Computed values

TASK predicts that C_Si near the interface of SiO2 with the polar (0001) and (000-1) faces of 4H-SiC (a-SiO2/4H-SiC(000-1) C-face, interface 2, 1.3 Å into the a-SiO2, site bonded to 4 O) (remark: one site in one model; includes a wider rearrangement of the stack; involves a charge that breaks a bond of the interface's own; the same calculation in HSE06 missed its lab check) has a spacing of the (q/q−1) and (q+1/q) charge transition levels, U_eff = ε(q/q−1) − ε(q+1/q), at q = -1 of 0.66 eV.
r2SCAN predicts that P on Si's site near the interface of SiO2 on Si(001) (model 3) (1.5 Å into the amorphous SiO2 from interface 2, at a site bonded to 4 O) (remark: one site in one model; includes a wider rearrangement of the stack; not converged with the cell's size; the same calculation in HSE06 missed its lab check) has a spacing of the (q/q−1) and (q+1/q) charge transition levels, U_eff = ε(q/q−1) − ε(q+1/q), at q = 0 of 0.04 eV.
HISS gives V_N near the interfaces of SiO2 on polar-terminated Al0.25Ga0.75N (5.9 Å into Al0.25Ga0.75N from interface 2, N-face Al0.25Ga0.75N (000-1) / SiO2, mixed 2 Al, 2 Ga coordination) (remark: one site in one model; not converged with the cell's size; an unsure charge correction; the same calculation in HSE06 missed its lab check) a spacing of the (q/q−1) and (q+1/q) charge transition levels, U_eff = ε(q/q−1) − ε(q+1/q), at q = +2 of 0.02 eV and a spacing of the (q/q−1) and (q+1/q) charge transition levels, U_eff = ε(q/q−1) − ε(q+1/q), at q = +1 of 2.28 eV.
TASK predicts that the oxygen vacancy near the interface between Al2O3 and As-terminated GaAs(001) (in amorphous Al2O3, 4.0 Å from interface 1, where the upper (001) face of GaAs, terminated by As, meets Al2O3, with 3 bonds to Al) (remark: one site in one model; not converged with the cell's size; a lower structure may be missing; the same calculation in HSE06 missed its lab check) has a spacing of the (q/q−1) and (q+1/q) charge transition levels, U_eff = ε(q/q−1) − ε(q+1/q), at q = +1 of -0.82 eV.
r2SCAN gives a Ga vacancy near the interface of pseudomorphic Al0.5Ga0.5N on GaN(0001) (4.1 Å into the Al0.5Ga0.5N from interface 1, the Ga face, (0001), of GaN against Al0.5Ga0.5N, at a site bonded to 4 N) (remark: one site in one model; a broken-symmetry spin state; the same calculation in HSE06 missed its lab check) a spacing of the (q/q−1) and (q+1/q) charge transition levels, U_eff = ε(q/q−1) − ε(q+1/q), at q = 0 of 0.92 eV.
TASK gives a Si-site vacancy close to the SiO2/Si0.25Ge0.75(001) interface with relaxed Si0.25Ge0.75 (1.0 Å into the Si0.25Ge0.75 from interface 1, at a site bonded to 1 Ge + 1 O + 2 Si) (remark: one site in one model; a nearby site is lower; a lower state of another sort isn't counted; includes a wider rearrangement of the stack; its rebonding leaves an atom further out short of a bond; the same calculation in HSE06 missed its lab check) a spacing of the (q/q−1) and (q+1/q) charge transition levels, U_eff = ε(q/q−1) − ε(q+1/q), at q = 0 of 0.56 eV.
HISS gives a P vacancy near the interface of pseudomorphic In0.5Ga0.5As on InP(001) (8.2 Å into the InP from interface 1, at a site bonded to 4 In) (remark: one site in one model; the same calculation in HSE06 missed its lab check) a spacing of the (q/q−1) and (q+1/q) charge transition levels, U_eff = ε(q/q−1) − ε(q+1/q), at q = 0 of -0.17 eV.
HSE06 predicts that substitutional Zn on an Hf site near the amorphous HfO2/amorphous InGaZn4O7 interface (a-HfO2 side, 1.1 Å from interface 2, site with 6 O nearest neighbors) (remark: one site in one model; involves a charge at which the stack's own anions bond to each other; not converged with the cell's size; this method missed its lab check) has a spacing of the (q/q−1) and (q+1/q) charge transition levels, U_eff = ε(q/q−1) − ε(q+1/q), at q = -1 of -0.29 eV.
HSE06 predicts that gallium vacancy near the heterointerface of pseudomorphic Al0.25Ga0.75N grown on GaN(0001) (in Al0.25Ga0.75N, 1.0 Å from interface 2 (GaN (000-1), N face, against Al0.25Ga0.75N), 4 N neighbours) (remark: one site in one model; the defect moves or rebonds away from this site; not converged with the cell's size; a broken-symmetry spin state; this method missed its lab check) has a spacing of the (q/q−1) and (q+1/q) charge transition levels, U_eff = ε(q/q−1) − ε(q+1/q), at q = +2 of -0.40 eV.
HISS predicts that indium vacancy near the Al2O3/In0.5Ga0.5As(110) interface (2.6 Å from interface 2 on the In0.5Ga0.5As side, lower In0.5Ga0.5As (110) abutting Al2O3, 4×As coordination) (remark: one site in one model; includes a wider rearrangement of the stack; the carrier is trapped on other atoms nearby; the defect moves or rebonds away from this site; not converged with the cell's size; a charge may be bound only by the small cell; an unsure charge correction; the same calculation in HSE06 missed its lab check) has a spacing of the (q/q−1) and (q+1/q) charge transition levels, U_eff = ε(q/q−1) − ε(q+1/q), at q = -2 of -0.53 eV.
r2SCAN gives N on O's site in amorphous InGaZnO4 of low density (4.75 g/cm³) (at an O site originally bonded to Ga at 1.84 Å, In at 2.04 Å, In at 2.11 Å) (remark: a learned potential made the glass; not checked against measurements, and a related check on crystals missed; a single hole may be bound too weakly; one site in one model) a correlation energy U including structural relaxation of 0.21 eV.
r2SCAN gives interstitial Si near the interface of Si4O5N2 on Si(001) (1.6 Å into the Si from interface 1, bonded to 5 Si at charge +2, bonded to 4 Si at charge -1) (remark: one site in one model; the defect moves or rebonds away from this site; its depth differs with its charge; the same calculation in HSE06 missed its lab check) a spacing of the (q/q−1) and (q+1/q) charge transition levels, U_eff = ε(q/q−1) − ε(q+1/q), at q = +1 of 0.31 eV.